Calculated properties

Q: What does r2SCAN+rVV10 give for an Al interstitial defect in rhombohedral diantimony tritelluride (R-3m, no. 166)?
A: The distance from the Al atom to its nearest neighbour, Te (charge +3) is 2.56 Å and the distance from the Al atom to its nearest neighbour, Te (charge +1) is 2.63 Å.